Computed values

Compound; Space group; Functional; Remark; Magnetic moment [μB/atom]
Lu2Ru2Al; C2/c, no. 15; BEEF-vdW; -; 0.00
potassium hexabromostannate; P4/mnc, no. 128; r2SCAN+rVV10; -; 0.00
Y2GaBr; P-3m1, no. 164; DFT (r2SCAN); the magnetic order is undecided; 0.14
AgPb2Se6; I4/mcm; r2SCAN+rVV10; -; 0.00
K3BiSe3; P2_13, no. 198; r2SCAN+rVV10; -; 0.00
LaCuAs2; P4/nmm; DFT (r2SCAN); -; 0.00
BeGa2As2I2; P-42_1m, no. 113; r2SCAN+rVV10; -; 0.00
Na3InCl6; P2_1/c, no. 14; r2SCAN+rVV10; -; 0.00
indium oxyfluoride; Fddd, no. 70; r2SCAN+rVV10; -; 0.00
TiP2; Cmc21; DFT (r2SCAN); -; 0.00
NaAuF6; R-3, no. 148; DFT (r2SCAN); -; 0.00
Y6MoO12; R-3; DFT (r2SCAN); -; 0.00
Ba2ThZrO6; Fm-3m, no. 225; DFT (r2SCAN); -; 0.00
Pb2CdI6; P-31m, no. 162; r2SCAN+rVV10; -; 0.00
Co2AlSi2; P-3m1; BEEF-vdW; -; 0.00
lead sulphate; I4_1/a, no. 88; DFT (PBEsol); -; 0.00